First-principles data

Ti4Co2In5 (P2/m)
functional: r2SCAN
N(E_F): 0.40 per eV per atom

Mg3Zr2NbN6 (C2/m)
functional: r2SCAN
N(E_F): 0.17 per eV per atom